First-principles data

| Crystal | Symmetry | Theory | 5d orbital population per Hf atom (occupied states) | Normalized first moment of the occupied Hf 5d projected density of states about E_F [eV] | 4d orbital population per Ag atom (occupied states) | Normalized first moment of the occupied Ag 4d projected density of states about E_F [eV] | 5s orbital population per In atom (occupied states) | Normalized first moment of the occupied In 5s projected density of states about E_F [eV] |
|---|---|---|---|---|---|---|---|---|
| tetragonal InAgHfMg | P4mm | r2SCAN | 3.2 | -1.78 | 9.8 | -5.43 | 1.2 | -5.97 |